DFT results

According to HSE06, Ge<sub>5</sub>As (space group C2/m, No. 12) (remark: doubtful: the cell and its end members may not have kept one structure) has an alloy formation energy referenced to the R-3m phases of germanium and arsenic of -22.05 meV atom⁻¹.